a monoclinic ordered In0.5Ga0.5P(010) slab (Cm, monoclinic) (8.0 Å thick layer) was studied in HISS, where its IP equals 6.0 eV.